Relaxed structures from a DFT study of Sb on As's site at the As core of the 90° Shockley partial in GaAs (F-43m)

They can include metastable forms and reference structures, such as a clean host or a free molecule. Learned potentials proposed many of the starting structures, and made any amorphous part.

The defect in the dipole's cell (As287Ga288Sb, charge -1, net moment 1 μB), relaxed in r2SCAN:
576
Lattice="19.6274 -19.6999 0.0151 21.968 19.6999 -0.0305 0 0 16.0337" pbc="T T T"
As 24.884 -10.23 0.003
Ga 20.297 -9.433 0.007
As 20.341 -6.974 0.013
As 27.216 -6.979 0.013
Ga 29.521 -6.188 0.032
Ga 8.597 -6.114 0.005
Ga 15.711 -6.142 0
Ga 22.662 -6.147 0.018
As 8.505 -3.657 0.005
As 15.84 -3.687 0
As 22.8 -3.688 0.027
As 29.581 -3.73 0.036
Ga 18.203 -2.874 0.015
Ga 25.131 -2.855 0.034
As 18.544 -0.431 0.019
As 25.587 -0.418 -0.01
Ga 1.137 0.417 0.002
Ga 7.903 0.398 0.047
Ga 20.87 0.412 0.02
Ga 28.021 0.408 0.01
As 21.134 2.863 0.011
As 28.182 2.861 -0.013
As 14.351 2.992 -0.006
Ga 30.575 3.618 0.045
Ga 16.633 3.739 0.007
Ga 23.46 3.705 0.011
As 30.6 6.11 0.009
As 16.707 6.172 0.005
As 23.575 6.161 0.002
Ga 19 6.976 -0.002
Ga 25.902 6.983 0.001
As 12.13 9.416 -0.003
As 19.028 9.418 -0.012
As 25.943 9.443 -0.01
Ga 14.438 10.177 0.008
Ga 21.322 10.255 -0.015
Ga 28.268 10.271 -0.009
As 14.428 12.606 0.028
As 28.245 12.734 -0.023
As 3.469 -0.414 0.065
Ga 31.905 -3.042 0.168
Ga 13.881 0.61 0.274
As 32.519 -0.651 0.571
Ga 11.637 0.603 1.304
As 34.796 -0.711 1.599
As 12.244 -3.571 1.847
Ga 12.182 -6.053 1.937
Ga 35.156 -3.12 1.922
Ga 39.299 0.418 1.929
As 10.962 2.925 1.894
Ga 34.085 3.621 1.883
Ga 8.702 7.018 1.949
As 20.026 15.953 1.943
As 17.003 -16.825 1.977
Ga 19.3 -15.987 1.989
As 19.172 -13.533 2.003
As 26.045 -13.501 1.988
Ga 14.473 -12.745 1.996
Ga 21.478 -12.71 2.004
As 14.47 -10.262 1.999
As 21.451 -10.253 2.008
As 28.307 -10.248 1.997
Ga 30.612 -9.49 2.015
Ga 9.815 -9.387 2.016
Ga 16.806 -9.433 2.008
Ga 23.755 -9.419 2.012
As 30.609 -7.058 2.033
As 16.851 -6.965 2.018
As 23.799 -6.965 2.019
As 9.83 -6.895 2.005
Ga 19.191 -6.153 2.018
Ga 26.108 -6.145 2.022
As 5.029 -3.668 2.011
As 19.327 -3.693 2.028
As 26.236 -3.686 2.038
Ga 21.67 -2.857 2.024
Ga 14.688 -2.815 1.981
As 22.01 -0.411 2.015
Ga 17.497 0.402 2.041
Ga 24.383 0.421 1.991
As 4.238 2.874 1.988
As 17.71 2.858 2.01
As 24.626 2.875 2.002
Ga 20.011 3.691 2.014
Ga 26.987 3.683 2.005
Ga 6.491 3.757 1.956
Ga 13.204 3.812 1.971
As 20.124 6.145 2.005
As 34.092 6.108 1.958
As 13.265 6.23 2.003
As 27.076 6.151 1.996
Ga 15.572 6.967 2.009
Ga 22.43 6.983 2.005
Ga 29.42 6.967 2.009
As 15.585 9.398 2.015
As 22.472 9.44 1.994
As 29.455 9.449 1.992
Ga 17.878 10.21 1.992
Ga 24.784 10.273 1.993
As 17.85 12.65 1.971
As 24.763 12.732 1.981
Ga 20.128 13.503 1.97
Ga 27.081 13.572 1.987
Ga 22.297 16.81 1.955
As 21.982 19.268 1.955
Ga 32.92 -6.358 2.073
Ga 28.556 -2.877 2.065
Ga 7.349 -2.791 2.053
As 15.207 -0.405 2.063
As 29.003 -0.434 2.118
Ga 4.655 0.426 2.057
As 31.688 2.828 2.107
As 32.915 -3.948 2.156
As 7.036 -0.337 2.196
Ga 31.37 0.402 2.419
As 11.754 -0.366 3.632
Ga 35.753 0.213 3.757
Ga 11.194 -2.755 3.909
As 38.14 -0.485 3.868
Ga 9.854 3.8 3.922
As 9.843 6.231 3.943
Ga 18.882 16.772 3.946
As 20.442 -16.825 4.002
Ga 22.733 -15.991 4.01
As 15.682 -13.535 4.001
As 22.623 -13.536 4.009
Ga 18.001 -12.707 4.006
Ga 24.915 -12.705 4.007
As 10.977 -10.265 4.014
As 17.979 -10.252 4.008
As 24.885 -10.252 4.013
Ga 13.3 -9.397 3.996
Ga 20.3 -9.434 4.012
Ga 27.183 -9.436 4.008
As 20.345 -6.978 4.015
As 27.208 -6.988 4.027
As 13.326 -6.906 3.977
Ga 29.515 -6.216 4.044
Ga 15.684 -6.117 4.019
Ga 22.662 -6.143 4.019
Ga 8.675 -6.001 4.016
As 36.273 -3.838 3.965
As 15.784 -3.651 4.031
As 22.798 -3.689 4.023
As 8.703 -3.494 4.021
Ga 3.788 -2.877 4.003
Ga 18.168 -2.858 4.024
Ga 25.12 -2.854 4.034
As 3.444 -0.423 4.005
As 25.443 -0.406 4.028
Ga 1.123 0.417 3.98
Ga 14.052 0.389 4.05
Ga 20.869 0.412 4.034
Sb 35.375 2.79 3.976
As 14.279 2.862 3.959
As 21.146 2.864 4.012
As 28.11 2.878 4.039
As 7.571 2.997 3.984
Ga 16.575 3.671 4.007
Ga 23.475 3.701 4.009
Ga 37.836 3.717 3.963
As 16.679 6.124 4.013
As 30.565 6.143 4.038
As 23.589 6.162 4.003
Ga 18.978 6.948 4.008
Ga 32.919 6.938 3.991
Ga 12.134 7.011 4.005
Ga 25.918 6.993 4.002
As 12.129 9.436 4.012
As 19.013 9.399 4.001
As 25.966 9.461 3.993
Ga 14.445 10.17 4.03
Ga 21.308 10.241 3.998
Ga 28.297 10.307 3.996
As 21.276 12.695 3.983
As 28.307 12.789 3.985
Ga 16.71 13.429 3.982
Ga 23.574 13.529 3.982
As 23.462 15.983 3.967
As 29.579 -3.766 4.074
As 18.521 -0.415 4.082
Ga 27.78 0.436 4.051
Ga 30.492 3.676 4.101
As 14.435 12.59 4.058
Ga 31.886 -3.06 4.193
Ga 8.074 0.609 4.282
As 32.333 -0.658 4.533
Ga 10.31 0.598 5.325
As 34.654 -0.675 5.705
Ga 39.235 0.399 5.905
As 10.937 2.921 5.904
As 21.968 19.277 5.949
As 16.982 -16.839 6.006
Ga 19.285 -16.002 6.014
As 19.16 -13.544 6.011
As 26.04 -13.505 6.024
Ga 14.451 -12.764 6.005
Ga 21.469 -12.719 6.015
As 14.46 -10.278 5.995
As 21.441 -10.261 6.017
As 28.305 -10.264 6.008
Ga 16.797 -9.45 6.009
Ga 30.604 -9.492 6.029
Ga 9.813 -9.394 6.018
Ga 23.745 -9.426 6.014
As 30.602 -7.067 6.048
As 16.849 -6.985 6.008
As 23.783 -6.972 6.024
As 9.829 -6.903 6.018
Ga 19.187 -6.166 6.016
Ga 26.09 -6.152 6.029
Ga 12.177 -6.058 6.001
As 5.004 -3.699 5.998
As 19.321 -3.709 6.015
As 26.2 -3.697 6.045
As 12.233 -3.571 6
Ga 35.102 -3.075 5.96
Ga 21.659 -2.872 6.02
Ga 7.31 -2.812 6.003
As 21.979 -0.424 6.025
Ga 4.473 0.412 6.04
Ga 24.296 0.434 6.015
As 4.233 2.875 6.002
As 17.69 2.852 6.016
As 24.597 2.882 6.025
Ga 13.228 3.707 5.973
Ga 20.007 3.675 6.013
Ga 26.943 3.716 6.037
Ga 6.496 3.755 6.012
As 20.121 6.133 6.012
As 34.07 6.077 6.006
As 13.254 6.156 5.993
As 27.059 6.174 6.02
Ga 15.555 6.943 6.019
Ga 8.704 6.999 5.963
Ga 22.431 6.969 6.009
Ga 29.402 6.986 6.04
As 15.578 9.381 6.035
As 22.469 9.427 6
As 29.448 9.461 6.011
Ga 17.871 10.204 6.007
Ga 24.782 10.256 5.998
As 17.844 12.648 5.997
As 24.754 12.714 5.984
Ga 20.12 13.51 5.988
Ga 27.068 13.548 5.983
As 20.017 15.965 5.968
Ga 22.292 16.819 5.969
Ga 32.909 -6.362 6.089
Ga 28.509 -2.882 6.072
Ga 14.645 -2.789 6.058
As 6.753 -0.402 6.085
As 28.825 -0.435 6.087
Ga 17.324 0.407 6.079
As 31.612 2.783 6.13
Ga 34.011 3.579 6.097
As 32.887 -3.958 6.183
As 14.93 -0.34 6.2
Ga 31.168 0.342 6.408
As 10.202 -0.39 7.633
Ga 35.697 0.33 7.847
Ga 10.82 -2.777 7.907
As 38.087 -0.452 7.876
Ga 9.87 3.769 7.924
As 20.441 -16.831 8.015
Ga 22.727 -15.998 8.019
As 15.648 -13.565 8.008
As 22.62 -13.542 8.018
Ga 17.977 -12.733 8.012
Ga 24.901 -12.681 8.015
As 10.968 -10.258 8.029
As 17.958 -10.27 8.017
As 24.875 -10.239 8.02
Ga 13.304 -9.431 8.003
Ga 20.281 -9.447 8.02
Ga 27.178 -9.44 8.012
As 13.354 -6.955 7.983
As 20.322 -6.988 8.026
As 27.196 -6.997 8.03
Ga 15.703 -6.151 8.015
Ga 22.64 -6.159 8.028
Ga 29.499 -6.221 8.048
Ga 8.598 -6.115 8.023
As 36.231 -3.813 7.991
As 8.508 -3.659 8.023
As 15.835 -3.694 8.014
As 22.759 -3.702 8.034
Ga 3.815 -2.867 8.014
Ga 18.196 -2.88 8.024
Ga 25.073 -2.864 8.035
As 18.532 -0.436 8.026
As 25.343 -0.412 8.039
Ga 1.111 0.409 8.011
Ga 20.852 0.411 8.017
Ga 27.656 0.432 8.023
As 35.359 2.785 7.997
As 7.627 2.878 7.992
As 21.131 2.859 8.025
As 14.356 2.992 8.01
Ga 16.639 3.736 8.022
Ga 23.457 3.701 8.032
Ga 37.697 3.671 7.961
As 9.837 6.202 7.963
As 16.711 6.169 8.024
As 23.575 6.157 8.022
Ga 12.135 6.975 7.995
Ga 19.004 6.975 8.017
Ga 25.901 6.984 8.029
Ga 32.905 6.95 8.01
As 12.132 9.405 8.006
As 19.028 9.42 8.013
As 25.942 9.443 8.011
Ga 14.436 10.177 8.045
Ga 21.322 10.253 8.005
Ga 28.268 10.268 8.019
As 21.287 12.706 7.992
As 28.247 12.73 7.998
Ga 16.688 13.449 7.996
Ga 23.586 13.539 7.989
As 23.481 15.994 7.972
Ga 18.837 16.797 7.955
As 29.552 -3.778 8.069
As 3.452 -0.417 8.079
Ga 7.911 0.397 8.065
As 28.068 2.868 8.053
Ga 30.457 3.647 8.117
As 30.556 6.126 8.054
As 14.415 12.607 8.085
Ga 31.837 -3.004 8.186
Ga 13.891 0.609 8.291
As 32.225 -0.611 8.46
Ga 11.645 0.603 9.321
As 34.653 -0.578 9.82
As 12.246 -3.572 9.864
Ga 39.217 0.404 9.904
As 10.966 2.925 9.91
As 21.929 19.267 9.948
As 16.949 -16.837 9.983
Ga 19.26 -16.001 10.003
As 19.155 -13.547 10.013
As 26.044 -13.505 10.003
Ga 14.448 -12.766 10.017
Ga 21.463 -12.725 10.018
As 14.458 -10.279 10.014
As 21.433 -10.269 10.022
As 28.308 -10.257 10.01
Ga 30.619 -9.508 10.023
Ga 9.811 -9.387 10.037
Ga 16.794 -9.447 10.024
Ga 23.736 -9.438 10.027
As 30.613 -7.082 10.034
As 16.839 -6.978 10.034
As 23.766 -6.987 10.032
As 9.829 -6.895 10.023
Ga 19.177 -6.164 10.033
Ga 26.071 -6.176 10.032
Ga 12.182 -6.055 9.952
As 5.031 -3.667 10.026
As 19.305 -3.705 10.045
As 26.157 -3.723 10.039
Ga 35.108 -2.969 9.991
Ga 21.641 -2.869 10.041
Ga 14.691 -2.817 9.999
As 28.685 -0.464 10.022
Ga 24.24 0.433 10.042
As 4.241 2.871 10.005
As 17.712 2.852 10.028
As 24.591 2.876 10.046
Ga 34.104 3.533 10.015
Ga 20.013 3.682 10.034
Ga 6.494 3.754 9.972
Ga 13.208 3.813 9.988
As 34.078 6.049 9.994
As 20.127 6.137 10.023
As 13.267 6.231 10.021
As 27.062 6.16 10.04
Ga 8.702 7.013 9.963
Ga 15.575 6.964 10.03
Ga 22.432 6.978 10.027
As 15.588 9.396 10.041
As 22.474 9.436 10.013
As 29.453 9.445 10.028
Ga 17.875 10.223 10.016
Ga 24.785 10.273 10.014
As 17.84 12.668 10.004
As 24.765 12.732 9.998
Ga 20.118 13.52 9.989
Ga 27.081 13.573 10.004
As 20.006 15.974 9.961
Ga 22.283 16.814 9.965
Ga 32.895 -6.282 10.109
Ga 28.455 -2.921 10.052
Ga 7.351 -2.79 10.068
As 15.214 -0.407 10.083
As 21.916 -0.418 10.052
Ga 4.653 0.423 10.065
Ga 17.506 0.396 10.062
As 31.654 2.734 10.107
Ga 26.95 3.697 10.068
Ga 29.412 6.961 10.064
As 32.865 -3.853 10.2
As 7.035 -0.337 10.209
Ga 30.987 0.322 10.33
As 11.758 -0.366 11.65
Ga 35.795 0.396 11.805
Ga 11.197 -2.754 11.925
As 38.154 -0.437 11.919
Ga 9.858 3.802 11.939
As 20.426 -16.829 12.006
Ga 22.721 -16 12.02
As 15.671 -13.551 12.012
As 22.612 -13.548 12.022
Ga 17.992 -12.725 12.018
Ga 24.905 -12.724 12.021
As 10.976 -10.266 12.03
As 17.97 -10.266 12.023
As 24.865 -10.277 12.027
Ga 27.161 -9.477 12.02
Ga 13.301 -9.396 12.011
Ga 20.289 -9.447 12.027
As 20.331 -6.99 12.033
As 27.162 -7.045 12.034
As 13.326 -6.905 11.993
Ga 29.47 -6.327 12.035
Ga 22.644 -6.158 12.036
Ga 15.684 -6.118 12.037
Ga 8.675 -5.996 12.032
As 29.465 -3.914 12.031
As 36.249 -3.775 11.993
As 22.764 -3.704 12.042
As 8.704 -3.49 12.036
Ga 3.787 -2.874 12.012
Ga 25.077 -2.876 12.044
As 3.435 -0.42 12.006
As 25.331 -0.423 12.048
Ga 1.109 0.415 11.967
Ga 27.632 0.4 12.007
As 35.415 2.836 11.976
As 14.279 2.862 11.978
As 21.136 2.861 12.044
As 7.575 2.999 12
Ga 16.576 3.665 12.025
Ga 23.46 3.704 12.048
Ga 37.739 3.69 11.962
As 16.681 6.117 12.029
As 9.845 6.234 11.96
As 23.585 6.164 12.033
Ga 18.98 6.943 12.023
Ga 32.929 6.937 12.005
Ga 12.136 7.015 12.023
Ga 25.911 7 12.037
As 12.131 9.441 12.031
As 19.018 9.393 12.011
As 25.964 9.467 12.019
Ga 14.442 10.19 12.043
Ga 21.309 10.244 12.011
Ga 28.295 10.312 12.021
As 21.278 12.7 11.992
As 28.307 12.794 12.004
Ga 16.695 13.477 12.006
Ga 23.575 13.534 11.994
As 23.461 15.988 11.972
Ga 18.865 16.81 11.965
As 15.783 -3.652 12.052
Ga 18.167 -2.861 12.051
As 18.511 -0.418 12.12
Ga 14.056 0.389 12.069
Ga 20.852 0.411 12.092
As 28.126 2.83 12.064
Ga 30.559 3.585 12.12
As 30.586 6.084 12.073
As 14.429 12.618 12.067
Ga 31.687 -3.049 12.21
Ga 8.075 0.61 12.295
As 31.171 -0.646 12.696
Ga 10.31 0.598 13.34
As 28.91 -0.607 13.835
As 34.842 -0.482 13.841
Ga 39.31 0.42 13.916
As 10.936 2.922 13.922
As 16.959 -16.829 14.004
Ga 19.268 -15.999 14.016
As 19.161 -13.543 14.025
As 26.041 -13.502 14.039
Ga 14.503 -12.709 14.017
Ga 21.469 -12.724 14.03
As 21.435 -10.268 14.034
As 28.311 -10.257 14.024
As 14.485 -10.239 14.012
Ga 9.812 -9.386 14.028
Ga 16.818 -9.429 14.027
Ga 23.737 -9.441 14.031
As 16.861 -6.969 14.027
As 23.767 -6.991 14.041
As 9.828 -6.897 14.032
Ga 19.197 -6.157 14.038
Ga 26.073 -6.193 14.042
Ga 12.178 -6.056 14.017
As 5.003 -3.692 14.011
As 19.331 -3.703 14.042
As 12.232 -3.569 14.018
Ga 28.453 -3.009 14.023
Ga 35.102 -2.949 13.979
Ga 7.31 -2.808 14.017
Ga 4.467 0.414 14.047
As 4.231 2.877 14.012
As 17.685 2.851 14.04
Ga 13.226 3.71 13.991
Ga 19.999 3.676 14.039
Ga 26.967 3.693 14.04
Ga 34.238 3.681 14
Ga 6.495 3.757 14.026
As 20.117 6.133 14.03
As 34.148 6.149 14.005
As 13.252 6.159 14.013
As 27.07 6.159 14.039
Ga 15.554 6.942 14.029
Ga 8.707 7.004 13.981
Ga 22.424 6.974 14.029
Ga 29.417 6.97 14.048
As 15.58 9.38 14.038
As 22.468 9.431 14.016
As 29.453 9.451 14.025
Ga 17.875 10.199 14.011
Ga 24.778 10.265 14.016
As 17.857 12.641 13.987
As 24.753 12.722 13.999
Ga 20.128 13.517 13.995
Ga 27.067 13.556 13.998
As 20.029 15.973 13.968
Ga 22.304 16.821 13.98
As 22.018 19.282 13.965
Ga 30.613 -9.478 14.052
As 30.611 -7.048 14.062
Ga 32.914 -6.299 14.084
As 32.889 -3.868 14.138
As 26.15 -3.747 14.052
Ga 21.671 -2.868 14.056
Ga 14.645 -2.789 14.078
As 6.75 -0.399 14.094
As 22.007 -0.422 14.077
Ga 17.318 0.407 14.111
Ga 24.337 0.43 14.086
As 31.909 2.811 14.13
As 24.612 2.88 14.051
As 14.926 -0.339 14.224
Ga 32.607 0.424 14.345
As 10.196 -0.389 15.648
Ga 35.969 0.38 15.804
As 36.273 -3.841 15.942
Ga 10.817 -2.777 15.923
As 38.264 -0.444 15.934
Ga 9.867 3.771 15.942
As 20.442 -16.826 16.019
Ga 22.729 -15.994 16.029
As 15.68 -13.536 16.025
As 22.625 -13.536 16.035
Ga 18.002 -12.713 16.034
Ga 24.907 -12.674 16.032
As 17.975 -10.251 16.036
As 10.977 -10.236 16.034
Ga 13.317 -9.416 16.02
Ga 27.189 -9.427 16.029
As 13.36 -6.943 16.001
Ga 3.819 -2.864 16.031
As 35.438 2.818 15.976
As 7.624 2.88 16.009
Ga 37.751 3.703 15.995
As 9.836 6.206 15.982
Ga 12.133 6.984 16.015
Ga 32.932 6.98 16.002
As 21.291 12.706 16.001
Ga 16.712 13.424 15.984
Ga 23.589 13.542 16.005
As 23.486 15.996 15.988
Ga 18.876 16.787 15.971
